{"compound": "monoclinic Y3Sc4N7", "space_group": "C2/m", "system": "-3.6% (001) biaxial strain", "method": "PBE", "remark": "doubtful", "strain energy per atom [meV per atom]": 45.61}
{"compound": "monoclinic Cu2SnS3", "space_group": "Cc", "system": "-0.8% (100) biaxial strain", "method": "PBEsol", "strain energy per atom [meV per atom]": 1.249, "direction-averaged in-plane stress σ_ip (positive for tension) [GPa]": -1.156}
{"compound": "orthorhombic InGaSeTe", "space_group": "Ima2", "system": "+1% (001) biaxial strain", "method": "MACE-MPA-0 (machine-learned potential)", "strain energy per atom [meV per atom]": 0.912, "direction-averaged in-plane stress σ_ip (positive for tension) [GPa]": 0.486}
{"compound": "cubic BaSnO3", "system": "+1% (111) biaxial strain", "method": "PET-OMAD-S (machine-learned potential)", "strain energy per atom [meV per atom]": 2.566, "direction-averaged in-plane stress σ_ip (positive for tension) [GPa]": 2.888}
{"compound": "tetragonal Cd3SeTe2", "space_group": "I-4m2", "system": "[100] axis strained by -3.6%, remaining dimensions unchanged", "method": "PET-OMAD-S (machine-learned potential)", "strain energy per atom [meV per atom]": 9.126, "tension-positive uniaxial stress [GPa]": -2.557}
{"compound": "tetragonal Cu3Ag3Sn2", "space_group": "P4mm", "system": "-1.5% (001) biaxial strain", "method": "r2SCAN", "remark": "doubtful", "strain energy per atom [meV per atom]": 1.251}
{"compound": "rhombohedral Cd2Hg2ZnTe5", "space_group": "R3m", "system": "under biaxial strain of +1.5% in the (0001) plane, other dimensions fixed", "method": "PBE", "strain energy per atom [meV per atom]": 3.621, "direction-averaged in-plane stress σ_ip (positive for tension) [GPa]": 1.166}
{"compound": "orthorhombic BaSrHfTiO6", "space_group": "Pmmm", "system": "[001] axis strained by -3%, remaining dimensions unchanged", "method": "MACE-MPA-0+D3(BJ) (machine-learned potential)", "strain energy per atom [meV per atom]": 12.63, "tension-positive uniaxial stress [GPa]": -10.49}
{"compound": "hexagonal KYAg10", "space_group": "P6/mmm", "system": "[1-100] axis strained by +1.6%, remaining dimensions unchanged", "method": "PET-OMAD-S (machine-learned potential)", "strain energy per atom [meV per atom]": 1.768, "tension-positive uniaxial stress [GPa]": 1.723}
{"compound": "ZrPt3Si3Ge", "space_group": "Pm", "system": "+2% biaxial strain in the (001) plane, other dimensions held", "method": "PET-OMAD-S (machine-learned potential)", "strain energy per atom [meV per atom]": 13.78, "direction-averaged in-plane stress σ_ip (positive for tension) [GPa]": 6.651}
{"compound": "trigonal W4S7Se", "space_group": "P3m1", "system": "+2.4% uniaxial deformation along [1-100]", "method": "PET-OMat-S+D3(BJ) (machine-learned potential)", "strain energy per atom [meV per atom]": 6.685, "tension-positive uniaxial stress [GPa]": 4.941}
{"compound": "rhombohedral LaY3O6", "space_group": "R3", "system": "under biaxial strain of -1.5% in the (0001) plane, other dimensions fixed", "method": "CHGNet 0.3.0 (machine-learned potential)", "strain energy per atom [meV per atom]": 7.132, "direction-averaged in-plane stress σ_ip (positive for tension) [GPa]": -4.996}
{"compound": "Hf5AlSiC3", "space_group": "R3m", "system": "+1% biaxial strain in the (0001) plane", "method": "SevenNet-0 (machine-learned potential)", "strain energy per atom [meV per atom]": 2.260, "direction-averaged in-plane stress σ_ip (positive for tension) [GPa]": 2.313}
{"compound": "Ga2S2Te", "space_group": "I41md", "system": "+0.8% biaxial strain in the (001) plane", "method": "PBEsol", "strain energy per atom [meV per atom]": 0.474, "direction-averaged in-plane stress σ_ip (positive for tension) [GPa]": 0.501}
{"compound": "orthorhombic InGaSb2", "space_group": "C222", "system": "under +4.5% shear between [010] and [100]", "method": "SevenNet-0 (machine-learned potential)", "strain energy per atom [meV per atom]": 0.129, "shearing stress (τ) [GPa]": 0.043}
{"compound": "anti-K2NiF4-type Ca4Sb2O", "system": "under biaxial strain of -3% in the (001) plane, other dimensions fixed", "method": "PBE+D4", "strain energy per atom [meV per atom]": 20.64, "direction-averaged in-plane stress σ_ip (positive for tension) [GPa]": -4.724}